Calculated properties

Within transition-state theory on optB88-vdW//r2SCAN+rVV10, the reaction O-[C8H11O2Si]* + HfCl4 → O-HfCl3* + [C8H11O2Si]Cl at a full inhibitor layer of trimethoxy(phenyl)silane (bound by SiPh(OMe)3 + H* → SiC8H11O2* + CH4O; 2.1 per nm²), less one molecule per cell, on amorphous SiO2 with 4.1 OH per nm² (1.45 nm² cell, gas at 10 Pa) (remark: not checked against measurements; one patch of a glass that a learned potential made; the reference layer relaxed to a lower form; the slab has a lower form; with estimated vibrations) is found to have a log10(r_net / s⁻¹) per site at 150 °C, competing reactions neglected of -14.9, a log10(r_net / s⁻¹) per site at 250 °C, competing reactions neglected of -9.7 and a log10(r_net / s⁻¹) per site at 350 °C, competing reactions neglected of -7.7.